formula, space group, theory, density of electronic states g(E) within roughly 0.4 eV on either side of the Fermi level [states/eV per atom]
CrB-type ScSi, Cmcm, HISS, 0.369